Task: estimate the OFR2 result for cubic V12Al3Sn (space group Fm-3, #202) (remark: doubtful: it includes the strain energy of another functional's geometry).
Answer: energy of mixing from V3Sn and V3Al in the Pm-3n structure 3.063 meV/atom